When Pd4AgTe in P21/m is calculated with r2SCAN+rVV10, the magnetic moment is 0.0 μ_B/atom.